Na₁₆Ba₆N (Im3̄m), neutral barium on the sodium site (6-fold site), 46-atom supercell
functional: DFT-HSE06
density of states within about 0.4 eV of the Fermi level: 0.682 states/eV per atom